Simulation summary

formula & space group & theory & remark & formation energy [eV atom⁻¹] \\
\hline
cubic AsPtRh & #216 & PBEsol & - & -0.29 \\
monoclinic GaInSb$_{6}$Y$_{4}$ & #8 & LDA & doubtful: it includes the strain energy of another functional's geometry & -0.51 \\